Task: estimate the PBE result for the (110) surface of WReB (Fmmm) (8.1 Å film).
Answer: density of states N(E) averaged over approximately EF ± 0.2 eV 0.730 states/eV per atom

Q: What does PBEsol give for Al3InS6 (R3) (remark: doubtful)?
A: The CBM effective mass is 0.55 m₀.